{"formula": "added hydrogen atom in amorphous Ta75Si25", "case": "averaged over supercells, no ZPE correction", "xc": "PBEsol on rescaled r2SCAN geometries", "remark": "the same calculation in r2SCAN missed its lab check on diffusion barriers; a learned potential made the glass", "solution energy at the most stable site (per atom, from H2 gas) [eV]": -0.60}
{"formula": "added chlorine atom in amorphous Ta50Si20N30", "case": "in one cell, at the most stable site, with nearby atoms Ta 2.48, Ta 2.48, Ta 2.55, N 2.75, N 2.78, N 2.81, Ta 2.89, Ta 3.04 Å away, without zero-point energy", "xc": "PBEsol on rescaled r2SCAN geometries", "remark": "not checked against measurements; a site's energy may be too low, if the glass itself settled; a most stable site has a host atom moved to another place, and a lower one may have been missed; a learned potential made the glass", "solution energy at the most stable site (per atom, from Cl2 gas) [eV]": -0.13}
{"formula": "added oxygen atom in amorphous Ta36Si14N50", "case": "one cell, deepest site, neighbors: Ta (2.09 Å), Ta (2.23 Å), Ta (2.26 Å), Ta (2.42 Å), ZPE excluded", "xc": "PBEsol on rescaled r2SCAN geometries", "remark": "not checked against measurements; a cell of the glass isn't fully settled; a most stable site has a host atom moved to another place, and a lower one may have been missed; a learned potential made the glass", "solution energy at the most stable site (per atom, from triplet O2 gas) [eV]": -4.17}
{"formula": "added sulfur atom in amorphous Ti37Al27C36", "case": "in one cell, at the most stable site, with nearby atoms Al 2.32, Ti 2.34, Ti 2.40, Ti 2.52, Ti 2.59 Å away, without zero-point energy", "xc": "r2SCAN", "remark": "not checked against measurements; a site's energy may be too low, if the glass itself settled; a cell of the glass isn't fully settled; a most stable site has a host atom moved to another place, and a lower one may have been missed; a learned potential made the glass", "solution energy at the most stable site (per atom, from triplet S2 gas) [eV]": -2.65}
{"formula": "an extra O atom in amorphous Hf41Si11N48", "case": "in one cell, at the most stable site, with nearby atoms Hf 2.05, Hf 2.05, Hf 2.18 Å away, without zero-point energy", "xc": "r2SCAN", "remark": "not checked against measurements; a most stable site has a host atom moved to another place, and a lower one may have been missed; a learned potential made the glass", "solution energy at the most stable site (per atom, from triplet O2 gas) [eV]": -5.59}
{"formula": "added bromine atom in amorphous TiSi", "case": "averaged over supercells, no ZPE correction", "xc": "RPBE on rescaled r2SCAN geometries", "remark": "not checked against measurements; a site's energy may be too low, if the glass itself settled; a most stable site has a host atom moved to another place, and a lower one may have been missed; a learned potential made the glass", "solution energy at the most stable site (per atom, from Br2 gas) [eV]": 0.79}
{"formula": "added hydrogen atom in amorphous Ru80P20", "case": "most favorable site in a single supercell, 1.74, 1.83 and 2.11 Å from nearby Ru atoms, zero-point energy not included", "xc": "RPBE on rescaled r2SCAN geometries", "remark": "the same calculation in r2SCAN missed its lab check on diffusion barriers; a learned potential made the glass", "solution energy at the most stable site (per atom, from H2 gas) [eV]": 0.06}